Computed values

[r²SCAN on HSE06 geometries] zinc-blende GaP (F-43m), Pd on Ga's site, charge 0, spin 3/2, about Td symmetry, nucleus: Ga with 4 P at 2.36 to 2.37 Å, 3.84 Å from the atom with the most spin, mean of 12 alike (remark: the ground state is unsure; the isotropic part lacks core polarization; in a test radical the isotropic part was over 25% off the all-electron value): isotropic hf interaction constant a of ⁶⁹Ga = 6.93 MHz, b(⁶⁹Ga) (axial hf term, A∥ = a + 2b) = 1.70 MHz
[RPBE on rescaled r²SCAN geometries] CoSi (P213), interstitial B, most stable site, B next to 3 Si and 4 Co, B taken from α-rhombohedral B (remark: not checked against measurements): dissolution energy neglecting zero-point vibrations = 2.64 eV